formula & space group & functional & transverse sound velocity v$_t$ of the polycrystalline aggregate [km s⁻¹] & Debye temperature Θ$_D$ from the average sound velocity [K] \\
\hline
orthorhombic Ca$_8$Bi$_4$SO & Cmmm & MACE-MPA-0 (machine-learned potential) & 2.384 & 253.5 \\
monoclinic SnPbGeSiO$_8$ & P2 & SevenNet-l3i5 (machine-learned potential) & 3.246 & 487.4 \\
monoclinic Zn$_2$CdGa$_2$GeO$_8$ & Cm & SevenNet-0 (machine-learned potential) & 2.466 & 365.7 \\
triclinic CdHgZnTe$_3$ & P1 & Stillinger-Weber (force field) & 1.654 & 174.0 \\
triclinic Cd$_8$ZnHg$_3$S$_2$Se$_{10}$ & P1 & PET-OMat-S+D3(BJ) (machine-learned potential) & 1.552 & 172.0 \\
tetragonal Al$_5$PAs$_4$ & I$\bar{4}$ & DFT (PBEsol) & 3.429 & 403.1 \\
InAlS2O & C2 & MACE-MPA-0 (machine-learned potential) & 2.328 & 300.7 \\
monoclinic Ca$_4$Li$_5$Al$_3$ & P2/m & SevenNet-0 (machine-learned potential) & 2.786 & 319.9 \\
tetragonal Ba$_2$ScGaO$_4$F$_2$ & I4/mmm & SevenNet-l3i5 (machine-learned potential) & 3.410 & 466.6 \\
Ta2V2CN3 & Fmm2 & MACE-MPA-0 (machine-learned potential) & 3.307 & 511.0 \\
GaAlAsP & I212121 & r2SCAN meta-GGA & 3.588 & 425.7 \\
cubic TcNi$_3$ & Pm$\bar{3}$m & MACE-MPA-0 (machine-learned potential) & 2.719 & 397.5 \\
orthorhombic NiCuZn$_2$ & Pmmm & DFT (PBEsol) & 2.433 & 356.7 \\
orthorhombic BIn$_3$Sb$_2$As$_2$ & Amm2 & PET-OMAD-S (machine-learned potential) & 1.950 & 217.3 \\
orthorhombic Rb$_4$MoSe$_2$S$_2$ & Cmm2 & PET-OMat-S (machine-learned potential) & 1.348 & 134.8 \\
monoclinic Sb$_3$AlGa$_2$P$_2$As$_4$ & Cm & MACE-MPA-0 (machine-learned potential) & 2.049 & 234.6 \\
tetragonal HfZrCrN$_3$ & I4mm & DFT (PBE) & 3.939 & 580.9 \\
Cd3ZnTe2Se2 & Cmm2 & DFT (PBEsol) & 1.621 & 175.2 \\
cubic AlGa$_3$N$_4$ & P$\bar{4}$3m & r2SCAN meta-GGA & 4.613 & 682.6 \\
triclinic Cd$_3$Zn$_2$S$_3$TeSe & P1 & PET-OMAD-S (machine-learned potential) & 1.997 & 229.6 \\
ScInAlGaO6 & R3 & DFT (PBEsol) & 3.903 & 593.8 \\
CsRbAgSbCl6 & F-43m & DFT (PBEsol) & 1.655 & 179.9 \\
monoclinic Al$_2$GaNb$_3$N$_8$ & Pm & SevenNet-l3i5 (machine-learned potential) & 2.757 & 379.8 \\
triclinic ZrGeSi$_2$N$_4$O$_2$ & P1 & MACE-MPA-0 (machine-learned potential) & 3.505 & 483.2 \\